Calculated properties

- aqueous cleavage of the Al-O bond of Al(OH)2(H2O)-OSi(OH)3 (a cluster model of a silicate of Al) by acid hydrolysis with H3O⁺, hydrolytic pathway, 1 M etchant, 3 added explicit waters: ωB97M-V/SMD//B3LYP-D4 (remark: this method missed its lab check; the change with temperature is unreliable; the metal has fewer neighbors than in many solids, so may react far more easily than its film; the metal may hold too few waters; ωB97M-V's barriers on metals are below measured ones; forms with a further bridge, which can be much lower, were left out) activation free energy at 80 °C (largest rise from the reactants or any earlier minimum) 39.3 kJ/mol, log10 of the Eyring rate constant per bond (s⁻¹) at 80 °C and 1 M etchant 7.1, activation free energy at 160 °C (largest rise from the reactants or any earlier minimum) 50.9 kJ/mol, log10 of the Eyring rate constant per bond (s⁻¹) at 160 °C and 1 M etchant 6.8
- oxidation of the Ge–H bond in the SiGe cluster model GeH(SiH3)F–H by HO2⁻ in water, 3 more waters included explicitly, 1 mol dm⁻³ etchant, oxidation proceeds stepwise: ωB97M-V/SMD//B3LYP-D4 (remark: this method missed its lab check; the change with temperature is unreliable; probably too high, as this functional overestimates saddles with a long O-O bond; ωB97M-V's barriers for Ge and SiGe are far above those from measured etch rates) activation free energy at 80 °C (largest rise from the reactants or any earlier minimum) 123.5 kJ/mol, log10 of the Eyring rate constant per bond (s⁻¹) at 80 °C and 1 M etchant -5.4
- dimer opening by OH⁻ in water at the Si-Si bond of Si(OH)-Si (silicon cluster model: Si9 cage from Si(100), H-terminated), microsolvated by 3 additional H2O, c(etchant) = 1 mol/L, direct path without an adduct: ωB97M-V/SMD//B3LYP-D4 (remark: this method missed its lab check; the change with temperature is unreliable; a lower path may exist) activation free energy at 80 °C (largest rise from the reactants or any earlier minimum) 67.1 kJ/mol, log10 of the Eyring rate constant per bond (s⁻¹) at 80 °C and 1 M etchant 2.9
- Si–Ge bond cleavage in SiH(GeH3)(OH)-GeH3 (a cluster model of SiGe) by HF in aqueous solution, with 3 extra explicit water molecules and 1 M etchant, via an associative route: ωB97M-V/SMD//B3LYP-D4 (remark: this method missed its lab check; the change with temperature is unreliable; ωB97M-V's barriers for Ge and SiGe are far above those from measured etch rates) activation free energy at 80 °C (largest rise from the reactants or any earlier minimum) 74.7 kJ/mol, log10 of the Eyring rate constant per bond (s⁻¹) at 80 °C and 1 M etchant 1.8
- the aqueous cleavage of the Si-C bond of SiF3-CH3 (a cluster model of a low-k organosilicate) by water, no further explicit waters, etchant at 1 mol/L, direct path with no adduct: ωB97M-V/SMD//B3LYP-D4 (remark: this method missed its lab check; the change with temperature is unreliable) activation free energy at 80 °C (largest rise from the reactants or any earlier minimum) 199.7 kJ/mol, log10 of the per-bond transition state theory rate in s⁻¹ at 80 °C in pure H2O -16.7, activation free energy at 160 °C (largest rise from the reactants or any earlier minimum) 207.6 kJ/mol, log10 of the per-bond transition state theory rate in s⁻¹ at 160 °C in pure H2O -12.1
- aqueous cleavage of the Si-H bond of Si(OSiH3)3-H (a cluster model of silicon's native oxide) by F⁻ with NH4⁺, 3 additional explicit water molecules, 1 M preassociated etchant, associative pathway: ωB97M-V/SMD//B3LYP-D4 (remark: this method missed its lab check; the change with temperature is unreliable; B3LYP-D4 and ωB97M-V disagree, so the saddle may be misplaced) activation free energy at 80 °C (largest rise from the reactants or any earlier minimum) 89.2 kJ/mol, per-bond log10 TST rate (rate in s⁻¹) for 1 M preassociated etchant at T = 80 °C -0.3
- the aqueous oxidation of the Si-Si bond of Si(SiH3)F2-SiH3 (a cluster model of silicon) by H2O2, 3 further explicit waters, etchant at 1 mol/L, multistep oxidation: ωB97M-V/SMD//B3LYP-D4 (remark: this method missed its lab check; the change with temperature is unreliable) activation free energy at 80 °C (largest rise from the reactants or any earlier minimum) 75.3 kJ/mol, log10 of the Eyring rate constant per bond (s⁻¹) at 80 °C and 1 M etchant 1.7
- OH⁻-mediated Ge–O bond scission in the GeO2 model cluster Ge(OH)3-OGeH3 in water, with 3 extra explicit water molecules and 1 M etchant, via an associative route: ωB97M-V/SMD//B3LYP-D4 (remark: this method missed its lab check; the change with temperature is unreliable) activation free energy at 80 °C (largest rise from the reactants or any earlier minimum) 41.0 kJ/mol, log10 of the Eyring rate constant per bond (s⁻¹) at 80 °C and 1 M etchant 6.8
- attack of H2O2 on the oxidized niobium nitride surface model NbO(OH)2-NHNbO(OH)2 in water that cleaves Nb–N and leaves O–O intact, 3 additional explicit waters, etchant concentration 1 mol/L, via initial coordination of the entering group to the metal: ωB97M-V/SMD//B3LYP-D4 (remark: this method missed its lab check; the change with temperature is unreliable; rough, as its top isn't a saddle; the metal has fewer neighbors than in many solids, so may react far more easily than its film; the metal may hold too few waters; ωB97M-V's barriers on metals are below measured ones; forms with a further bridge, which can be much lower, were left out) maximum Gibbs energy rise from the reactants or any on- or off-path minimum to a later transition state at 80 °C 38.0 kJ/mol, log10 of the Eyring rate constant per bond (s⁻¹) at 80 °C and 1 M etchant 7.2
- Si–Ge bond cleavage in SiH2(GeH3)-GeH3 (a cluster model of SiGe) by HF in aqueous solution, with 3 extra explicit water molecules and 1 M etchant, via an associative route: ωB97M-V/SMD//B3LYP-D4 (remark: this method missed its lab check; the change with temperature is unreliable; ωB97M-V's barriers for Ge and SiGe are far above those from measured etch rates) activation free energy at 80 °C (largest rise from the reactants or any earlier minimum) 99.6 kJ/mol, log10 of the Eyring rate constant per bond (s⁻¹) at 80 °C and 1 M etchant -1.9
- rupture of the Nb–N bond of NbO(OH)2-NHNbO(OH)2 (a molecular model of the oxidised surface of niobium nitride) by the HF2⁻ anion in water, 3 additional explicit waters, etchant concentration 1 mol/L, via initial coordination of the entering group to the metal: ωB97M-V/SMD//B3LYP-D4 (remark: this method missed its lab check; the change with temperature is unreliable; the metal has fewer neighbors than in many solids, so may react far more easily than its film; the metal may hold too few waters; ωB97M-V's barriers on metals are below measured ones; forms with a further bridge, which can be much lower, were left out) activation free energy at 80 °C (largest rise from the reactants or any earlier minimum) 36.9 kJ/mol, log10 of the Eyring rate constant per bond (s⁻¹) at 80 °C and 1 M etchant 7.4
- aqueous cleavage of the Si-O bond of Si(OH)3-OPO(OH)2 (a cluster model of phosphosilicate glass) by water (helped by H3PO4), with 3 extra explicit water molecules and 1 M etchant, via an associative route: ωB97M-V/SMD//B3LYP-D4 (remark: this method missed its lab check; the change with temperature is unreliable) activation free energy at 80 °C (largest rise from the reactants or any earlier minimum) 46.3 kJ/mol, log10 of the Eyring rate constant per bond (s⁻¹) at 80 °C and 1 M etchant 6.0, activation free energy at 160 °C (largest rise from the reactants or any earlier minimum) 66.2 kJ/mol, log10 of the Eyring rate constant per bond (s⁻¹) at 160 °C and 1 M etchant 5.0
- Ge–H bond oxidation in GeH(GeH3)2-H (germanium cluster model) by aqueous HOCl, oxidation in a single elementary step, 1 molar etchant, 3 more waters included explicitly: ωB97M-V/SMD//B3LYP-D4 (remark: this method missed its lab check; the change with temperature is unreliable; B3LYP-D4 and ωB97M-V disagree, so the saddle may be misplaced; ωB97M-V's barriers for Ge and SiGe are far above those from measured etch rates) activation free energy at 80 °C (largest rise from the reactants or any earlier minimum) 134.8 kJ/mol, log10 of the Eyring rate constant per bond (s⁻¹) at 80 °C and 1 M etchant -7.1
- aqueous-phase Al–O bond scission by HF + H3O⁺ in the Al2O3 model cluster Al(OH)F(H2O)-OAl(OH)2(H2O), 3 extra explicit H2O, [preassociated etchant] = 1 M, via initial coordination of the entering group to the metal: ωB97M-V/SMD//B3LYP-D4 (remark: this method missed its lab check; the change with temperature is unreliable; the metal has fewer neighbors than in many solids, so may react far more easily than its film; the metal may hold too few waters; ωB97M-V's barriers on metals are below measured ones; forms with a further bridge, which can be much lower, were left out) activation free energy at 80 °C (largest rise from the reactants or any earlier minimum) 53.8 kJ/mol, per-bond log10 TST rate (rate in s⁻¹) for 1 M preassociated etchant at T = 80 °C 4.9
- OH⁻ attack on SiCl(OH)2-Cl in water leading to Si–Cl cleavage, microsolvated by 3 additional H2O, c(etchant) = 1 mol/L, direct path without an adduct: ωB97M-V/SMD//B3LYP-D4 (remark: this method missed its lab check; the change with temperature is unreliable) activation free energy at 80 °C (largest rise from the reactants or any earlier minimum) 47.2 kJ/mol, log10 of the Eyring rate constant per bond (s⁻¹) at 80 °C and 1 M etchant 5.9
- Si-H bond oxidation by H2O2 in water (SiGe cluster model Si(GeH3)(SiH3)(OH)-H), 3 more waters included explicitly, 1 mol dm⁻³ etchant, oxidation proceeds stepwise: ωB97M-V/SMD//B3LYP-D4 (remark: this method missed its lab check; the change with temperature is unreliable) activation free energy at 80 °C (largest rise from the reactants or any earlier minimum) 138.5 kJ/mol, log10 of the Eyring rate constant per bond (s⁻¹) at 80 °C and 1 M etchant -7.6
- aqueous cleavage of the Si-O bond of Si(OH)3-OH by HF2⁻ with NH4⁺, 3 additional explicit water molecules, 1 M preassociated etchant, associative pathway: ωB97M-V/SMD//B3LYP-D4 (remark: this method missed its lab check; the change with temperature is unreliable) activation free energy at 80 °C (largest rise from the reactants or any earlier minimum) 59.5 kJ/mol, per-bond log10 TST rate (rate in s⁻¹) for 1 M preassociated etchant at T = 80 °C 4.1
- the aqueous cleavage of the Si-N bond of Si(SiH3)2(NH2)-NHSiH3 (a cluster model of silicon-rich nitride) by acid hydrolysis with H3O⁺, 3 further explicit waters, etchant at 1 mol/L, associative path: ωB97M-V/SMD//B3LYP-D4 (remark: this method missed its lab check; the change with temperature is unreliable; ωB97M-V's Si-N barriers are far below those from measured etch rates) activation free energy at 80 °C (largest rise from the reactants or any earlier minimum) 35.4 kJ/mol, log10 of the Eyring rate constant per bond (s⁻¹) at 80 °C and 1 M etchant 7.6, activation free energy at 160 °C (largest rise from the reactants or any earlier minimum) 52.5 kJ/mol, log10 of the Eyring rate constant per bond (s⁻¹) at 160 °C and 1 M etchant 6.6
- aqueous oxidation of the Si-Si bond of SiH-Si at a corner of a ten-atom cage cut from silicon and capped with H, as on a (111) face (a cluster model of silicon) by H2O2, oxidation in a single elementary step, 1 molar etchant, 3 more waters included explicitly: ωB97M-V/SMD//B3LYP-D4 (remark: this method missed its lab check; the change with temperature is unreliable) activation free energy at 80 °C (largest rise from the reactants or any earlier minimum) 131.9 kJ/mol, log10 of the Eyring rate constant per bond (s⁻¹) at 80 °C and 1 M etchant -6.6
- the aqueous cleavage of the B-O bond of B(OH)2-OSi(OH)3 (a cluster model of borosilicate glass) by NH3, 3 further explicit waters, etchant at 1 mol/L, associative path: ωB97M-V/SMD//B3LYP-D4 (remark: this method missed its lab check; the change with temperature is unreliable) activation free energy at 80 °C (largest rise from the reactants or any earlier minimum) 109.4 kJ/mol, log10 of the Eyring rate constant per bond (s⁻¹) at 80 °C and 1 M etchant -3.3
- In–As bond cleavage in InCl2(H2O)-AsH2 (a cluster model of InAs) by H3PO4 in aqueous solution, 3 additional explicit waters, etchant concentration 1 mol/L, via initial coordination of the entering group to the metal: ωB97M-V/SMD//B3LYP-D4 (remark: this method missed its lab check; the change with temperature is unreliable; the metal has fewer neighbors than in many solids, so may react far more easily than its film; the metal may hold too few waters; ωB97M-V's barriers on metals are below measured ones) activation free energy at 80 °C (largest rise from the reactants or any earlier minimum) 74.4 kJ/mol, log10 of the Eyring rate constant per bond (s⁻¹) at 80 °C and 1 M etchant 1.9, activation free energy at 160 °C (largest rise from the reactants or any earlier minimum) 92.1 kJ/mol, log10 of the Eyring rate constant per bond (s⁻¹) at 160 °C and 1 M etchant 1.9
- the aqueous cleavage of the Si-N bond of Si(OH)3-NHSi(OH)3 (a cluster model of silicon nitride) by water, 3 further explicit waters, in pure water, associative path: ωB97M-V/SMD//B3LYP-D4 (remark: this method missed its lab check; the change with temperature is unreliable; ωB97M-V's Si-N barriers are far below those from measured etch rates) activation free energy at 80 °C (largest rise from the reactants or any earlier minimum) 86.3 kJ/mol, log10 of the per-bond transition state theory rate in s⁻¹ at 80 °C in pure H2O 0.1, activation free energy at 160 °C (largest rise from the reactants or any earlier minimum) 104.3 kJ/mol, log10 of the per-bond transition state theory rate in s⁻¹ at 160 °C in pure H2O 0.4
- Ge–H bond cleavage in the germanium cluster model GeH(GeH3)2-H by OH⁻ in aqueous solution, with 2 extra explicit water molecules and 1 M etchant, via an associative route: ωB97M-V/SMD//B3LYP-D4 (remark: this method missed its lab check; the change with temperature is unreliable; rough, as its top isn't a saddle; ωB97M-V's barriers for Ge and SiGe are far above those from measured etch rates) activation free energy at 80 °C (largest rise from the reactants or any earlier minimum) 119.8 kJ/mol, log10 of the Eyring rate constant per bond (s⁻¹) at 80 °C and 1 M etchant -4.9
- HF-assisted Si(NHSiH3)3-NH2 + H2O reaction (aqueous Si–N cleavage, silicon nitride cluster model), with 3 extra explicit water molecules and 1 M etchant, via an associative route: ωB97M-V/SMD//B3LYP-D4 (remark: this method missed its lab check; the change with temperature is unreliable; ωB97M-V's Si-N barriers are far below those from measured etch rates) maximum Gibbs energy rise from the reactants or any on- or off-path minimum to a later transition state at 80 °C 82.4 kJ/mol, log10 of the Eyring rate constant per bond (s⁻¹) at 80 °C and 1 M etchant 0.7
- the aqueous oxidation of the Si-Si bond of Si(SiH3)F2-SiH3 (a cluster model of silicon) by HOCl, 3 further explicit waters, etchant at 1 mol/L, multistep oxidation: ωB97M-V/SMD//B3LYP-D4 (remark: this method missed its lab check; the change with temperature is unreliable) activation free energy at 80 °C (largest rise from the reactants or any earlier minimum) 73.9 kJ/mol, log10 of the Eyring rate constant per bond (s⁻¹) at 80 °C and 1 M etchant 1.9
- H3PO4-assisted Si(NH2)2(OH)-NHSiH3 + H2O reaction (aqueous Si–N cleavage, silicon nitride cluster model), with 3 extra explicit water molecules and 1 M etchant, via an associative route: ωB97M-V/SMD//B3LYP-D4 (remark: this method missed its lab check; the change with temperature is unreliable; probably overstates the barrier, as another protonated group would leave first; ωB97M-V's Si-N barriers are far below those from measured etch rates) activation free energy at 80 °C (largest rise from the reactants or any earlier minimum) 49.2 kJ/mol, log10 of the Eyring rate constant per bond (s⁻¹) at 80 °C and 1 M etchant 5.6, activation free energy at 160 °C (largest rise from the reactants or any earlier minimum) 51.8 kJ/mol, log10 of the Eyring rate constant per bond (s⁻¹) at 160 °C and 1 M etchant 6.7
- HF2⁻-mediated Si–O bond scission in the SiO2 model cluster Si(OH)F2-OSiH3 in water, with 3 extra explicit water molecules and 1 M etchant, via an associative route: ωB97M-V/SMD//B3LYP-D4 (remark: this method missed its lab check; the change with temperature is unreliable) activation free energy at 80 °C (largest rise from the reactants or any earlier minimum) 37.0 kJ/mol, log10 of the Eyring rate constant per bond (s⁻¹) at 80 °C and 1 M etchant 7.4
- aqueous cleavage of the Ga-N bond of [Ga(OH)3-NH2]⁻ (a cluster model of GaN in an alkali) by H2O2 (keeping its O-O bond), 3 additional explicit waters, etchant concentration 1 mol/L, via initial coordination of the entering group to the metal: ωB97M-V/SMD//B3LYP-D4 (remark: this method missed its lab check; the change with temperature is unreliable; the metal has fewer neighbors than in many solids, so may react far more easily than its film; the metal may hold too few waters; ωB97M-V's barriers on metals are below measured ones) activation free energy at 80 °C (largest rise from the reactants or any earlier minimum) 31.6 kJ/mol, log10 of the Eyring rate constant per bond (s⁻¹) at 80 °C and 1 M etchant 8.2
- aqueous cleavage of the Si-H bond of Si(SiH3)3-H (a cluster model of silicon) by water (helped by ethylenediamine), with 3 extra explicit water molecules and 1 M etchant, via an associative route: ωB97M-V/SMD//B3LYP-D4 (remark: this method missed its lab check; the change with temperature is unreliable) activation free energy at 80 °C (largest rise from the reactants or any earlier minimum) 100.6 kJ/mol, log10 of the Eyring rate constant per bond (s⁻¹) at 80 °C and 1 M etchant -2.0
- the aqueous cleavage of the In-O bond of In(OH)2(H2O)-OSn(OH)3 (a cluster model of an oxide of In, Ga, Zn or Sn, such as IGZO or ITO) by acid hydrolysis with H3O⁺, 3 further explicit waters, etchant at 1 mol/L, hydrolysis: ωB97M-V/SMD//B3LYP-D4 (remark: this method missed its lab check; the change with temperature is unreliable; the metal has fewer neighbors than in many solids, so may react far more easily than its film; the metal may hold too few waters; ωB97M-V's barriers on metals are below measured ones; forms with a further bridge, which can be much lower, were left out) activation free energy at 80 °C (largest rise from the reactants or any earlier minimum) 54.3 kJ/mol, log10 of the Eyring rate constant per bond (s⁻¹) at 80 °C and 1 M etchant 4.8, activation free energy at 160 °C (largest rise from the reactants or any earlier minimum) 58.0 kJ/mol, log10 of the Eyring rate constant per bond (s⁻¹) at 160 °C and 1 M etchant 6.0
- aq. H2O2 oxidation of SiH(SiH3)2-GeH3 (Si-Ge bond, SiGe cluster model), 3 more waters included explicitly, 1 mol dm⁻³ etchant, oxidation proceeds stepwise: ωB97M-V/SMD//B3LYP-D4 (remark: this method missed its lab check; the change with temperature is unreliable; ωB97M-V's barriers for Ge and SiGe are far above those from measured etch rates) activation free energy at 80 °C (largest rise from the reactants or any earlier minimum) 148.8 kJ/mol, log10 of the Eyring rate constant per bond (s⁻¹) at 80 °C and 1 M etchant -9.1
- cleavage of the Si–Si bond in the Si cluster model Si(SiH3)2(OH)-SiH3 by aqueous NH2O⁻, with 3 extra explicit water molecules and 1 M etchant, via an associative route: ωB97M-V/SMD//B3LYP-D4 (remark: this method missed its lab check; the change with temperature is unreliable) activation free energy at 80 °C (largest rise from the reactants or any earlier minimum) 36.2 kJ/mol, log10 of the Eyring rate constant per bond (s⁻¹) at 80 °C and 1 M etchant 7.5